compound & system & functional & remark & E_K − Ec in the undoped host [eV] & doping-induced change in the energy of the K electron valley above the conduction band edge [eV] \\
\hline
2H-MoS₂:N (P63/mmc, [N] = 5.8×10²⁰ cm⁻³, 1.56% of S sites) & bulk layered material, ordered neutral dopants, lattice constants fixed at pristine r2SCAN+rVV10 values, SOC neglected & r2SCAN on r2SCAN+rVV10 geometries & not checked against measurements & 0.065 & -0.068 \\